Calculated properties

Q: What does DFT-r2SCAN give for Si_Hf near the o-Hf0.5Zr0.5O2(100)/a-SiO2 interface (6.3 Å into the orthorhombic Hf0.5Zr0.5O2 from interface 1, at a site bonded to 7 O) (remark: one site in one model; shallow levels aren't counted)?
A: The favored charge state at E_F = E_V of orthorhombic Hf0.5Zr0.5O2 is 2 e and the favored charge state at E_F = E_C of orthorhombic Hf0.5Zr0.5O2 is -2 e.